Computed values

Within r²SCAN, Ti6BC3 (Amm2) is found to have a heat of formation of -0.6 eV/atom.
SnSi₂ (P3m1, #156) was studied in r²SCAN, where its heat of formation equals 0.2 eV/atom.